DFT results

B3LYP-D4/C-PCM with 12 explicit outer waters predicts that aqueous [Si(C2H3O2)(OH)4]⁻ (trigonal bipyramidal, singlet, ligand bound by 1 carboxyl O; ligand, in any protonation state: acetate) has a mean length of the Si–O bonds to the ligand's carboxyl donors of 1.904 Å, a d_avg(Si–OH) of 1.693 Å, a number of H-bonds donated to outer-shell waters of 2 and a number of H-bonds accepted from outer-shell waters of 8.